{"formula": "GaAl2AsSb2", "sg": "Imm2", "xc": "DFT-PBEsol", "longest distance from As to its first shell of neighbours [Å]": 2.516}
{"formula": "AlIn5As6", "sg": "Cm", "case": "-3% uniaxial strain along [010]", "xc": "DFT-PBEsol", "longest distance from As to its first shell of neighbours [Å]": 2.640, "mean transverse strain [%]": 0.859}
{"formula": "Ga2AsSb", "sg": "Pmm2", "case": "-1.2% biaxial strain in the (100) plane", "xc": "DFT-PBE", "longest distance from As to its first shell of neighbours [Å]": 2.547, "strain normal to the (100) plane [%]": 0.653}
{"formula": "In6PAs5", "sg": "Cm", "case": "-3% biaxial strain in the (100) plane", "xc": "DFT-r2SCAN", "longest distance from As to its first shell of neighbours [Å]": 2.626, "strain normal to the (100) plane [%]": 3.202}
{"formula": "In2Ga3AsN4", "sg": "P1", "case": "+2.4% uniaxial strain along [001]", "xc": "DFT-PBEsol", "longest distance from As to its first shell of neighbours [Å]": 2.521, "mean transverse strain [%]": -0.638}
{"formula": "ZrAs2", "sg": "Pnma", "case": "+1.5% biaxial strain in the (100) plane", "xc": "DFT-PBE", "longest distance from As to its first shell of neighbours [Å]": 3.044, "strain normal to the (100) plane [%]": -1.013}
{"formula": "Mn2PAs", "sg": "Pmc21", "case": "-0.75% biaxial strain in the (001) plane", "xc": "DFT-PBE", "longest distance from As to its first shell of neighbours [Å]": 2.436, "strain normal to the (001) plane [%]": 0.508}
{"formula": "CoAuAs2S2", "sg": "P21", "case": "-3% biaxial strain in the (010) plane", "xc": "DFT-PBE", "longest distance from As to its first shell of neighbours [Å]": 2.592, "strain normal to the (010) plane [%]": 2.873}
{"formula": "Co2SbAsS2", "sg": "P21", "case": "-1.6% biaxial strain in the (001) plane", "xc": "DFT-PBE", "longest distance from As to its first shell of neighbours [Å]": 2.394, "strain normal to the (001) plane [%]": 0.609}
{"formula": "InGa7P5As3", "sg": "Cm", "case": "+1% uniaxial strain along [010]", "xc": "DFT-PBE", "longest distance from As to its first shell of neighbours [Å]": 2.507, "mean transverse strain [%]": -0.218}
{"formula": "As2O5", "sg": "Fdd2", "xc": "DFT-PBEsol", "longest distance from As to its first shell of neighbours [Å]": 1.779}
{"formula": "In7N2P3As2", "sg": "Cm", "case": "-0.5% biaxial strain in the (010) plane", "xc": "DFT-PBEsol", "longest distance from As to its first shell of neighbours [Å]": 2.630, "strain normal to the (010) plane [%]": 0.388}
{"formula": "InGa3As4", "sg": "Amm2", "case": "+3% biaxial strain in the (001) plane", "xc": "DFT-r2SCAN", "longest distance from As to its first shell of neighbours [Å]": 2.624, "strain normal to the (001) plane [%]": -2.822}
{"formula": "InAlPAs", "sg": "Pmm2", "case": "+0.75% biaxial strain in the (001) plane", "xc": "DFT-PBEsol", "longest distance from As to its first shell of neighbours [Å]": 2.605, "strain normal to the (001) plane [%]": -0.834}
{"formula": "Ga3AlAs4", "sg": "Pmm2", "xc": "DFT-PBEsol", "longest distance from As to its first shell of neighbours [Å]": 2.458}